Calculated properties

Within r²SCAN, wurtzite boron monophosphide (carriers: holes, per-atom: 0.05) is found to have a superconducting temperature with 0.05 holes per atom in r2SCAN of 0.0 K, a superconducting temperature by anisotropic theory with 0.05 holes per atom in r2SCAN of 0.0 K, an electron-phonon coupling λ with 0.05 holes per atom in r2SCAN of 0.24 and a logarithmic mean energy of the phonons that couple with 0.05 holes per atom in r2SCAN of 61.9 meV.
Within a calculation of effective masses (r²SCAN on HSE06's structure, without spin-orbit coupling), barium zinc tungstate in Fm-3m is found to have a mean hole mass in r2SCAN of 1.06 mₑ, a density-of-states mass of the electrons of 3.47 mₑ, an electron mass in the lightest direction of 1.58 mₑ, an electron mass in the heaviest direction of 1.58 mₑ, an electrons' distance to the next band at their edge of 1.00 eV and a density-of-states mass of the holes of 9.88 mₑ.
BaMg2Al2N4 in C2/m was studied in r²SCAN, where its highest vibration at Γ, without the longitudinal shift equals 779 cm⁻¹, its frequency of the strongest infrared line equals 558 cm⁻¹, its share of the strongest infrared line in the strength of all equals 29 %, its strength of the strongest infrared line equals 2573 km/mol per formula unit and its strength per volume of all the infrared lines equals 76.86 km/mol per Å³.
RbIr2P2 in I4/mmm was studied in r²SCAN, where its volume equals 21.2 Å³/atom.
cubic perovskite CsMgCl3 in Pm-3m was studied in r²SCAN, where its depth of absorption at 30.4 nm by TDDFT equals 179.1 nm, its depth of absorption at 58.4 nm by TDDFT equals 9.1 nm, its reflectance at 30.4 nm by TDDFT equals 0.39 %, its reflectance at 58.4 nm by TDDFT equals 14.1 % and its depth of absorption at 30.4 nm over that at 58.4 nm equals 19.6.
NaTi3N4 in Pmmm was studied in r²SCAN, where its shear modulus equals 174 GPa and its Young's modulus equals 420 GPa.
Within r²SCAN+rVV10, HfZrSiBr2 in P3m1 is found to have a density of 6.41 g/cm³, a cohesive energy of 5.26 eV/atom and a states at Fermi level of 0.35 per eV per atom.
LiBiTe2 in P-3m1 was studied in rev-vdW-DF2, where its density equals 6.68 g/cm³.